crystal & space group & system & theory & remark & result \\
\hline
3C-silicon carbide & F-43m, No. 216 & point defect Ba$_\text{Si}$, charge +2, 4 unpaired electrons, no free-carrier scattering & PBEsol (partly with r2SCAN force constants) + T-matrix and Boltzmann transport & the same calculation in r2SCAN missed its lab check on dopants that give free carriers; the defect's scattering is probably a little low; leaves out scattering by the defect's spin or reorientation; may not be converged in the phonon mesh; rough, as it's largely extrapolated to long waves & lattice thermal conductivity κ$_L$ (300 K, 1e21 defects/cm³) 40.4 W m-1 K-1 \\
indium gallium zinc oxide & R3m, No. 160 & O vacancy, ordered model, (1 Zn + 3 In)-coordinated O site, neutral, 1e20 defects/cm³ & PBEsol (partly with r2SCAN force constants) + T-matrix and Boltzmann transport & the same calculation in r2SCAN missed its lab check; the real, disordered material conducts heat much less well; a lower structure may have been missed; this charge state may not be the stable one & in-plane (⊥ c) lattice thermal conductivity at 300 K 17.0 W m-1 K-1; c-axis lattice thermal conductivity κ$_L$ at 300 K 12.5 W m-1 K-1 \\
diamond (carbon) & - & point defect Li$_\text{i}$, charge -1, no free-carrier scattering & PBEsol (partly with r2SCAN force constants) + T-matrix and Boltzmann transport & the same calculation in r2SCAN missed its lab check on dopants that give free carriers; from a small supercell, whose images affect the defect strongly & k$_L$ (300 K, defect conc. 1e17 cm⁻³) 2310 W m-1 K-1; k$_L$ (300 K, defect conc. 1e18 cm⁻³) 2230 W m-1 K-1; phononic thermal conductivity at 300 K with 1 × 10¹⁹ defects per cubic centimetre 1740 W m-1 K-1; lattice thermal conductivity κ$_L$ (300 K, 1e20 defects/cm³) 861 W m-1 K-1; lattice thermal conductivity κ$_L$ (300 K, 1e21 defects/cm³) 354 W m-1 K-1 \\
zinc blende boron phosphide & F-43m, No. 216 & point defect Si$_\text{B}$, charge +1, no free-carrier scattering & PBEsol (partly with r2SCAN force constants) + T-matrix and Boltzmann transport & the same calculation in r2SCAN missed its lab check on dopants that give free carriers & k$_L$ (300 K, defect conc. 1e17 cm⁻³) 495 W m-1 K-1; k$_L$ (300 K, defect conc. 1e18 cm⁻³) 486 W m-1 K-1; phononic thermal conductivity at 300 K with 1 × 10¹⁹ defects per cubic centimetre 432 W m-1 K-1; lattice thermal conductivity κ$_L$ (300 K, 1e20 defects/cm³) 284 W m-1 K-1; lattice thermal conductivity κ$_L$ (300 K, 1e21 defects/cm³) 131 W m-1 K-1 \\
diamond cubic Si & Fd-3m & Te on Si's site, charge +2, no free-carrier scattering, 1e20 defects/cm³ & PBEsol (partly with r2SCAN force constants) + T-matrix and Boltzmann transport & the same calculation in r2SCAN missed its lab check on dopants that give free carriers & κ$_{lat}$ at 300 K with the defects modeled as pure mass disorder 62.5 W m-1 K-1; lattice thermal conductivity κ$_L$ at 300 K including only the force-constant perturbation of the defect 109 W m-1 K-1 \\
cubic indium phosphide & F-43m, No. 216 & point defect Cl$_\text{P}$, charge +2, no free-carrier scattering, 1e20 defects/cm³ & r2SCAN + T-matrix and Boltzmann transport & this method missed its lab check on dopants that give free carriers; the defect's scattering is probably a little low & κ$_{lat}$ at 300 K with boundary scattering (L = 20 nm) 3.58 W m-1 K-1; κ$_{lat}$ at 300 K with boundary scattering (L = 100 nm) 6.89 W m-1 K-1; κ$_{lat}$ at 300 K with boundary scattering (L = 1000 nm) 11.8 W m-1 K-1 \\
β-silicon nitride & - & point defect C$_\text{Si}$, charge -2, C relaxed off the site, no free-carrier scattering, averaged over directions & r2SCAN + T-matrix and Boltzmann transport & this method missed its lab check on dopants that give free carriers; the defect's scattering is probably a little low; this method makes the pure crystal's conductivity far too high & k$_L$ (300 K, defect conc. 1e17 cm⁻³) 205 W m-1 K-1; k$_L$ (300 K, defect conc. 1e18 cm⁻³) 202 W m-1 K-1; phononic thermal conductivity at 300 K with 1 × 10¹⁹ defects per cubic centimetre 182 W m-1 K-1; lattice thermal conductivity κ$_L$ (300 K, 1e20 defects/cm³) 114 W m-1 K-1; lattice thermal conductivity κ$_L$ (300 K, 1e21 defects/cm³) 47.7 W m-1 K-1 \\
wurtzite AlN & P63mc & Mn on Al's site, charge +2, 2 unpaired electrons, no free-carrier scattering, 1e20 defects/cm³, averaged over directions & HSE06 (partly with r2SCAN force constants) + T-matrix and Boltzmann transport & the same calculation in r2SCAN missed its lab check on dopants that give free carriers; leaves out scattering by the defect's spin or reorientation & κ$_{lat}$ at 300 K with the defects modeled as pure mass disorder 230 W m-1 K-1 \\
alpha-gallium oxide & R-3c, No. 167 & point defect Si$_\text{Ga}$, charge +1, no free-carrier scattering, 1e20 defects/cm³, averaged over directions & PBEsol (partly with r2SCAN force constants) + T-matrix and Boltzmann transport & the same calculation in r2SCAN missed its lab check on dopants that give free carriers; the defect's scattering is probably a little low & κ$_{lat}$ at 300 K with boundary scattering (L = 20 nm) 5.43 W m-1 K-1; κ$_{lat}$ at 300 K with boundary scattering (L = 100 nm) 8.31 W m-1 K-1; κ$_{lat}$ at 300 K with boundary scattering (L = 1000 nm) 12.2 W m-1 K-1 \\
sapphire (alumina) & - & point defect Sc$_\text{Al}$, neutral, 1e20 defects/cm³ & HSE06 (partly with r2SCAN force constants) + T-matrix and Boltzmann transport & the same calculation in r2SCAN missed its lab check & in-plane (⊥ c) lattice thermal conductivity at 300 K 32.9 W m-1 K-1; c-axis lattice thermal conductivity κ$_L$ at 300 K 33.5 W m-1 K-1 \\
wurtzite zinc oxide & - & point defect Ta$_\text{Zn}$, charge +3, no free-carrier scattering, averaged over directions & PBEsol (partly with r2SCAN force constants) + T-matrix and Boltzmann transport & the same calculation in r2SCAN missed its lab check on dopants that give free carriers; the defect's scattering is probably a little low & k$_L$ (300 K, defect conc. 1e17 cm⁻³) 46.2 W m-1 K-1; k$_L$ (300 K, defect conc. 1e18 cm⁻³) 45.0 W m-1 K-1; phononic thermal conductivity at 300 K with 1 × 10¹⁹ defects per cubic centimetre 37.6 W m-1 K-1; lattice thermal conductivity κ$_L$ (300 K, 1e20 defects/cm³) 19.4 W m-1 K-1; lattice thermal conductivity κ$_L$ (300 K, 1e21 defects/cm³) 6.26 W m-1 K-1 \\